DFT results

Bi₂CoLa₄ (100) (I4/mmm), 12.4 Å thick layer / HSE06 / DOS within ~0.2 eV of EF 0.600 states/eV per atom
GaZn₂Y₃ (P3̄m1), neutral Zn vacancy, 36 atoms per supercell / PBEsol / DOS within ~0.4 eV of EF 0.826 states/eV per atom